Computed values

Calculations on CdZn$_{2}$O$_{3}$ (No. 9) with r2SCAN yield a band gap's slope at 300 K (by thermal expansion) of -0.06 meV/K, a band gap's zero point shift (by thermal expansion) of -7 meV and a band gap's shift at 300 K (by thermal expansion) of -22 meV.
Calculations on MgGeTeO$_{6}$ (No. 163) (evaluated at temperature T = 600 K) with r2SCAN yield a lattice thermal conductivity within one 100 nm grain (a) of 5.4 W/(m K), a lattice thermal conductivity within one 100 nm grain (b) of 5.4 W/(m K) and a lattice thermal conductivity within one 100 nm grain (c) of 2.6 W/(m K).
Calculations on Zr2TiNi2Pd2As4 (Pm) with HSE06 with spin–orbit coupling yield a undoped conductivity over relaxation time (300 K) of 18 ×10¹⁸ per Ω m s, a undoped conductivity over relaxation time (600 K) of 21 ×10¹⁸ per Ω m s and a undoped conductivity over relaxation time (900 K) of 25 ×10¹⁸ per Ω m s.
Calculations on negative charge carriers (e⁻) in kesterite-type Cu$_{2}$ZnSnS$_{4}$ with HSE06 with spin–orbit coupling yield a Seebeck coefficient at 300 K (doping 1e+18 per cm³) of -277 μV/K, a Seebeck coefficient at 300 K (doping 1e+19 per cm³) of -111 μV/K and a Seebeck coefficient at 300 K (doping 1e+20 per cm³) of -33 μV/K.
With r2SCAN, we obtain for CuBeGaSe$_{3}$ (No. 8) (evaluated at temperature T = 600 K) a lattice thermal conductivity within one 100 nm grain (a) of 2.3 W/(m K), a lattice thermal conductivity within one 100 nm grain (b) of 3.3 W/(m K) and a lattice thermal conductivity within one 100 nm grain (c) of 2.1 W/(m K).
With r2SCAN+U and HSE06, we obtain for FeV(P$_{2}$O$_{7}$)$_{2}$ (No. 1) (remark: signs depend on the cell's orientation) a piezoelectric stress coefficient (e11) of 0.01 C/m², a piezoelectric stress coefficient (e12) of 0.27 C/m², a piezoelectric stress coefficient (e13) of 0.08 C/m², a piezoelectric stress coefficient (e14) of 0.00 C/m², a piezoelectric stress coefficient (e15) of 0.24 C/m² and a piezoelectric stress coefficient (e16) of 0.17 C/m².
Calculations on CrSiSe$_{3}$ (No. 148) with r2SCAN+rVV10 yield an energy above hull of 0.0 meV/atom, a cohesive energy of 4.00 eV/atom and a density of 4.78 g/cm³.
Calculations on negative charge carriers (e⁻) in cubic elpasolite Cs$_{2}$KYF$_{6}$ with HSE06 with spin–orbit coupling yield a Seebeck coefficient at 300 K (doping 1e+18 per cm³) of -398 μV/K, a Seebeck coefficient at 300 K (doping 1e+19 per cm³) of -208 μV/K and a Seebeck coefficient at 300 K (doping 1e+20 per cm³) of -66 μV/K.
Calculations on p-type transport in ZrTi$_{2}$Ni$_{2}$Pd$_{2}$As$_{4}$ (No. 6) with r2SCAN with spin–orbit coupling (remark: The undoped crystal's own electrons and holes change the coefficient by 10 μV/K or more up to 10²⁰ per cm³ at 300 K, up to 10²¹ at 600 K and up to 10²¹ at 900 K, and the second set's often at heavier doping and lower temperature too. Those values, of which some even have their sign reversed, hang on the overlap, and on giving electrons and holes the same relaxation time. r2SCAN can close a real gap. HSE06 gives these bands no gap) yield a highest power factor over relaxation time (300 K) of 6.2 ×10¹⁰ W/(m K² s), a highest power factor over relaxation time (600 K) of 4.8 ×10¹⁰ W/(m K² s) and a highest power factor over relaxation time (900 K) of 2.2 ×10¹⁰ W/(m K² s).
Calculations on InSb2Se (C2/m) with r2SCAN+rVV10 yield a states at Fermi level with spin-orbit coupling of 0.02 per eV per atom.
Calculations on p-type transport in BaSrAg$_{2}$Se$_{2}$F$_{2}$ (No. 99) with r2SCAN with spin–orbit coupling yield a highest power factor over relaxation time (with a coefficient of at least 100 microvolt per K, 300 K) of 6.0 ×10¹⁰ W/(m K² s).
Calculations on RbCuThS$_{3}$ (No. 63) with r2SCAN+rVV10 yield a mean on site force constant (Rb) of 32 N/m, a mean on site force constant (Cu) of 61 N/m, a mean on site force constant (Th) of 204 N/m and a mean on site force constant (S) of 109 N/m.
With HSE06 with spin–orbit coupling, we obtain for electrons in Ca2MgMoO6 (P21/c) a Seebeck coefficient at 300 K (doping 1e+18 per cm³) of -592 μV/K, a Seebeck coefficient at 300 K (doping 1e+19 per cm³) of -396 μV/K, a Seebeck coefficient at 300 K (doping 1e+20 per cm³) of -224 μV/K and a Seebeck coefficient at 300 K (doping 1e+21 per cm³) of -113 μV/K.
Calculations on Cu$_{2}$ZnO$_{4}$ (No. 141) (evaluated at temperature T = 300 K) with r2SCAN yield a lattice thermal conductivity (a) of 32 W/(m K), a lattice thermal conductivity (b) of 32 W/(m K) and a lattice thermal conductivity (c) of 6.9 W/(m K).
With r2SCAN with spin–orbit coupling, we obtain for negative charge carriers (e⁻) in La$_{3}$ONS$_{2}$ (No. 12) a Seebeck coefficient at 900 K (doping 1e+18 per cm³) of -700 μV/K, a Seebeck coefficient at 900 K (doping 1e+19 per cm³) of -502 μV/K, a Seebeck coefficient at 900 K (doping 1e+20 per cm³) of -307 μV/K and a Seebeck coefficient at 900 K (doping 1e+21 per cm³) of -130 μV/K.
With r2SCAN and r2SCAN+rVV10, we obtain for BaV2F12 (C2) (remark: signs depend on the cell's orientation) a Pockels coefficient (r43) of -0.16 pm/V and a Pockels coefficient (r32) of -0.09 pm/V.
Calculations on CaO2 (Pna21) with r2SCAN (remark: The zero-point shift is larger than 1.5 eV, far beyond any that we have tested, so it's doubtful) yield a mean static permittivity of 8.7, a mean polar phonon of 57 meV and a mean phonon of 42 meV.
Calculations on p-type conduction in tetragonal Ag2CuTaTe4 (#111) with HSE06 with spin–orbit coupling yield a Seebeck coefficient at 600 K (doping 1e+18 per cm³) of 555 μV/K, a Seebeck coefficient at 600 K (doping 1e+19 per cm³) of 360 μV/K, a Seebeck coefficient at 600 K (doping 1e+20 per cm³) of 188 μV/K and a Seebeck coefficient at 600 K (doping 1e+21 per cm³) of 70 μV/K.
With r2SCAN with spin–orbit coupling, we obtain for Sb$_{2}$OTe$_{2}$ (No. 12) (remark: The undoped crystal's own electrons and holes change the coefficient by 10 μV/K or more up to 10¹⁹ per cm³ at 300 K, up to 10²⁰ at 600 K and up to 10²⁰ at 900 K, and the second set's often at heavier doping and lower temperature too. Those values, of which some even have their sign reversed, hang on the gap, and on giving electrons and holes the same relaxation time. r2SCAN usually makes a gap too narrow. HSE06 gives these bands a gap of 0.35 eV) a undoped Seebeck coefficient with scattering by density of states (300 K) of -218 μV/K, a undoped Seebeck coefficient with scattering by density of states (600 K) of -206 μV/K and a undoped Seebeck coefficient with scattering by density of states (900 K) of -196 μV/K.
Calculations on Cu2MgSiTe4 (I-42m) with r2SCAN+rVV10 yield an energy of formation of -0.32 eV per atom.
With r2SCAN, we obtain for Al4SiO8 (C2/m) (at 600 K) a frequency below which heat is carried in 100 nm grains (50%) of 189 cm-1 and a frequency below which heat is carried in 100 nm grains (90%) of 436 cm-1.
Calculations on Ag$_{2}$Cu$_{2}$O$_{3}$ (No. 141) with r2SCAN yield a mean phonon frequency (Ag) of 106 cm-1, a mean phonon frequency (Cu) of 213 cm-1 and a mean phonon frequency (O) of 442 cm-1.
With r2SCAN, we obtain for MgZn$_{7}$O$_{8}$ (No. 8) a band edge's slope at 300 K (conduction edge at a fixed lattice) of -0.16 meV/K, a band edge's zero point shift (conduction edge at a fixed lattice) of -90 meV and a band edge's shift at 300 K (conduction edge at a fixed lattice) of -116 meV.
Calculations on GaAl$_{2}$P$_{3}$ (No. 9) with r2SCAN (remark: signs depend on the cell's orientation) yield an ions' part of the Pockels coefficient (r33) of -0.55 pm/V, an ions' part of the Pockels coefficient (r62) of -0.39 pm/V, an ions' part of the Pockels coefficient (r21) of -0.39 pm/V, an ions' part of the Pockels coefficient (r11) of 0.40 pm/V, an ions' part of the Pockels coefficient (r42) of 0.28 pm/V and an ions' part of the Pockels coefficient (r51) of 0.27 pm/V.